DFT results

Within r²SCAN, Ir_{C} in Si2CN4 (space group Aea2, no. 41) (remark: the spin is unsure) is found to have a μ_Ir in the PAW sphere at defect charge state q = +2 of 0.31 μB, a μ_Ir in the PAW sphere at defect charge state q = 0 of 0.34 μB, a μ_Ir in the PAW sphere at defect charge state q = -2 of 0.54 μB and a μ_Ir in the PAW sphere at defect charge state q = -4 of 0.47 μB.